Calculated properties

At the r2SCAN level, U2PH2S (space group #164) shows a ħω_p of 0.84 eV, a Fermi-surface rms average of vF of 1.27 ×10⁵ m/s, a λ × ρ0 of 100 ×10⁻¹⁶ Ω m², a minimum plasma frequency of 0.33 eV, a maximum Drude plasma frequency of 1.00 eV and a figure of merit ρλ along the optimal transport axis of 69.7 ×10⁻¹⁶ Ω m².